Calculated properties

Task: estimate the PBE result for CoAgK₂F₆ (space group Fm3̄m, no. 225) (biaxial ε∥ = -0.5%, (001) plane).
Answer: crystal density 3.821 g/cm3

Task: estimate the r2SCAN result for Mg2GaVP4 (space group I-4) (+1% biaxial strain in the (100) plane).
Answer: softest optical mode frequency at q = 0 (negative if unstable) 97.34 1/cm

Task: estimate the PBE result for NiPtZr₂ (space group Amm2, no. 38) (biaxial ε∥ = +1.5%, (001) plane).
Answer: electronic DOS in a window of about ±0.2 eV centered on the Fermi energy 0.682 states/eV per atom and ⟨vF⟩ 3.310 10⁵ m/s

Q: What does PBE+D3(BJ) give for V₂SeTe₃ (space group P3̄m1, no. 164)?
A: The V/N is 23 Å³ per atom.

Task: estimate the SevenNet-0 (machine-learned potential) result for LiBiTi2O6 (space group Pmm2) (remark: without LO-TO splitting).
Answer: highest phonon wavenumber at q = 0 (without LO–TO splitting) 762 1/cm

Q: What does PBE give for AlGaSb₂ (space group Cm, no. 8) (biaxial ε∥ = +2%, (001) plane)?
A: The lattice parameter a is 6.415 angstrom, the lattice parameter b is 5.696 angstrom, the c-axis lattice parameter is 6.239 angstrom, the crystal density is 5.794 g/cm3, the mean nearest-neighbour (NN) spacing is 2.846 angstrom and the smallest first-neighbour distance of aluminum is 2.835 angstrom.

Q: What does r²SCAN+D4 give for ZnMg₂O₃ (space group P3̄m1, no. 164) (uniaxial strain ∥ [0001]: +1.6%, transverse dimensions constant) (remark: without LO-TO splitting)?
A: The highest phonon wavenumber at q = 0 (without LO–TO splitting) is 630 1/cm.

Q: What does PBE+U give for Cr₂V₃Ba₅O₁₅ (space group Cm, no. 8)?
A: The net spin moment is 0.3 μ_B/atom.